{"compound": "Ti₂CrMoAl₁₂", "space_group": "P4/mmm, No. 123", "method": "PET-OMat-S (machine-learned potential)", "heat of formation [eV atom⁻¹]": -0.3}
{"compound": "cubic barium zirconate", "space_group": "Pm3̄m, No. 221", "method": "PBEsol", "remark": "doubtful", "crystal density [g/cm3]": 6.277, "experiment": "density 6.23 g/cm³ (cubic perovskite, theoretical density)"}